r2SCAN+rVV10 run on BiCuInSe4 (P3m1) finished: energy of formation = -0.44 eV per atom
DFT (r2SCAN) run on AlFe2Sn (P6/mmm) finished: energy of formation = -0.03 eV per atom
r2SCAN+rVV10 run on TeI2 (I41/amd) finished: energy of formation = 0.09 eV per atom
r2SCAN+rVV10 run on S4TiW (P1) finished: energy of formation = -1.13 eV per atom